First-principles data

Crystal	Space group	Functional	Bulk modulus B [GPa]
Ta2Zn3Al3	Pmmm, #47	r²SCAN	143
C4H12ORe	C2/c	r2SCAN+rVV10	12
LaFe2PN	Cmcm, #63	r²SCAN	132
TiRuRhIr	Pmmm, #47	r²SCAN	280
Ba2ZnAl7	P-4m2, #115	r²SCAN	54
La5Sb4S	I4/m	r2SCAN+rVV10	61
Zr3Si	P42/n	r²SCAN	117
YCr(PO4)2	P-3m1	r2SCAN+U	132
Sr2CaMg3	P4/mmm, #123	r²SCAN	22
Ba2HoSbO6	Fm-3m	r²SCAN	148
Sr2CaS3	P-3m1, #164	r2SCAN+rVV10	57
Ca2MnVO7	Cm, #8	r2SCAN+U	79